First-principles data

Calculations on BaGe2F6 [C2/c] (at 300 K) with r2SCAN yield a phonon frequency below which 50% of the heat is carried of 29 1/cm and a phonon frequency below which 90% of the heat is carried of 139 1/cm.
Calculations on PdCaP₂O₇ [#74] (at T = 600 K) with r2SCAN yield a phonon frequency below which 50% of the heat is carried of 66 1/cm and a phonon frequency below which 90% of the heat is carried of 253 1/cm.
With r2SCAN, we obtain for Ca2BiGaO6 [P21/c] (at 600 K) a phonon frequency below which 50% of the heat is carried of 64 1/cm and a phonon frequency below which 90% of the heat is carried of 272 1/cm.
With r2SCAN, we obtain for Ca₂TeF₂ [#139] (at T = 600 K) a phonon frequency below which 50% of the heat is carried of 67 1/cm and a phonon frequency below which 90% of the heat is carried of 265 1/cm.
Calculations on CsGdZnTe3 [Cmcm] (at 300 K) with r²SCAN+rVV10 yield a phonon frequency below which 50% of the heat is carried of 33 1/cm and a phonon frequency below which 90% of the heat is carried of 83 1/cm.
With r2SCAN, we obtain for ZnSmPO [#166] (at T = 300 K) a phonon frequency below which 50% of the heat is carried of 51 1/cm and a phonon frequency below which 90% of the heat is carried of 118 1/cm.
Calculations on Ba₆TeSe₅ [#12] (at T = 300 K) with r²SCAN+rVV10 yield a phonon frequency below which 50% of the heat is carried of 45 1/cm and a phonon frequency below which 90% of the heat is carried of 87 1/cm.
With r²SCAN+rVV10, we obtain for MgMnSe2 [R3m] (at 300 K) a phonon frequency below which 50% of the heat is carried of 40 1/cm and a phonon frequency below which 90% of the heat is carried of 90 1/cm.
Calculations on GaLaTe₂ [#11] (at T = 300 K) with r²SCAN+rVV10 yield a phonon frequency below which 50% of the heat is carried of 26 1/cm and a phonon frequency below which 90% of the heat is carried of 89 1/cm.
With r2SCAN, we obtain for Ho6WO12 [R-3] (at 300 K) a phonon frequency below which 50% of the heat is carried of 51 1/cm and a phonon frequency below which 90% of the heat is carried of 145 1/cm.
Calculations on Ca4Ti3O10 [Pbca] (at 300 K) with r2SCAN yield a phonon frequency below which 50% of the heat is carried of 100 1/cm and a phonon frequency below which 90% of the heat is carried of 358 1/cm.
With r²SCAN+rVV10, we obtain for V₂Se₉ [#15] (at T = 300 K) a phonon frequency below which 50% of the heat is carried of 32 1/cm and a phonon frequency below which 90% of the heat is carried of 68 1/cm.
With r2SCAN, we obtain for cubic gallium mononitride (at T = 600 K) a phonon frequency below which 50% of the heat is carried of 161 1/cm and a phonon frequency below which 90% of the heat is carried of 230 1/cm.
With r²SCAN+rVV10, we obtain for AgLaBaTe₂S [#63] (at T = 300 K) a phonon frequency below which 50% of the heat is carried of 36 1/cm and a phonon frequency below which 90% of the heat is carried of 93 1/cm.
With r2SCAN, we obtain for AgTaS3 [Cmcm] (at 300 K) a phonon frequency below which 50% of the heat is carried of 94 1/cm and a phonon frequency below which 90% of the heat is carried of 237 1/cm.
With r2SCAN, we obtain for Cr₈Mn₃ZnS₁₆ [#160] (at T = 300 K) a phonon frequency below which 50% of the heat is carried of 66 1/cm and a phonon frequency below which 90% of the heat is carried of 133 1/cm.
Calculations on barium aluminum tantalate [#166] (at T = 300 K) with r2SCAN yield a phonon frequency below which 50% of the heat is carried of 58 1/cm and a phonon frequency below which 90% of the heat is carried of 215 1/cm.
Calculations on olivine-type EuNaGeO₄ (at T = 600 K) with r2SCAN yield a phonon frequency below which 50% of the heat is carried of 50 1/cm and a phonon frequency below which 90% of the heat is carried of 134 1/cm.
Calculations on RuScSbO₆ [#102] (at T = 600 K) with r2SCAN yield a phonon frequency below which 50% of the heat is carried of 84 1/cm and a phonon frequency below which 90% of the heat is carried of 226 1/cm.
Calculations on Ti₂CuO₅ [#15] (at T = 300 K) with r2SCAN yield a phonon frequency below which 50% of the heat is carried of 81 1/cm and a phonon frequency below which 90% of the heat is carried of 284 1/cm.
Calculations on Mn₃LaBa₄O₁₂ [#166] (at T = 300 K) with r²SCAN+U yield a phonon frequency below which 50% of the heat is carried of 63 1/cm and a phonon frequency below which 90% of the heat is carried of 294 1/cm.
Calculations on Ta₂CoMg₂O₈ [#15] (at T = 600 K) with r²SCAN+U yield a phonon frequency below which 50% of the heat is carried of 58 1/cm and a phonon frequency below which 90% of the heat is carried of 357 1/cm.
Calculations on Ga₂MgSe₂S₂ [#166] (at T = 300 K) with r²SCAN+rVV10 yield a phonon frequency below which 50% of the heat is carried of 63 1/cm and a phonon frequency below which 90% of the heat is carried of 108 1/cm.
With r²SCAN+U, we obtain for Fe₂CaBa₃O₉ [#194] (at T = 300 K) a phonon frequency below which 50% of the heat is carried of 60 1/cm and a phonon frequency below which 90% of the heat is carried of 280 1/cm.